| crystal | space group | system | method | remark | net spin moment [μB/atom] |
|---|---|---|---|---|---|
| GeCu2O4 | Fddd | +2% biaxial strain in the (110) plane | HSE | - | 0.00 |
| Hf3VCN3 | Pmmm | on the lattice of Hf3TiCN3 | r²SCAN | doubtful | 0.28 |